{"formula": "wurtzite GaN", "case": "F_i-Sn_Ga associate, charge 0, Cs symmetry, local vibrational mode: the 2nd highest of 6, mostly of atoms other than the defect's F", "xc": "DFT-r2SCAN", "squared amplitude of the normalised mass-weighted eigenvector on one N atom at a distance of 2.30 Å from the defect F": 0.45, "squared amplitude of the normalised mass-weighted eigenvector on one N atom at a distance of 2.29 Å from the defect F": 0.36, "fractional contribution of the defect's fluorine atom to the kinetic energy of the mode": 0.08}
{"formula": "cubic Y2O3", "sg": "Ia-3", "case": "N on O's site next to Si on Y's site, charge +2, C1 symmetry, local vibrational mode: the 5th highest of 5, mainly a stretch of O-N", "xc": "DFT-r2SCAN", "remark": "may lie within the host's longitudinal optical band", "squared amplitude of the normalised mass-weighted eigenvector on one O atom at a distance of 1.60 Å from the defect N": 0.52, "fractional contribution of the defect's nitrogen atom to the kinetic energy of the mode": 0.40, "fractional contribution of the defect's silicon atom to the kinetic energy of the mode": 0.02, "angle between ⟨100⟩ and the displacement of the defect N atom [°]": 15}
{"formula": "cubic InP", "sg": "F-43m", "case": "V_P-N_P associate, charge +1, C1 symmetry, local vibrational mode: the highest of 3, mainly a stretch of In-N", "xc": "DFT-r2SCAN", "remark": "the structure may be metastable in r2SCAN", "fractional contribution of the defect's nitrogen atom to the kinetic energy of the mode": 0.94, "squared amplitude of the normalised mass-weighted eigenvector on one In atom at a distance of 2.17 Å from the defect N": 0.04, "angle between ⟨111⟩ and the displacement of the defect N atom [°]": 22}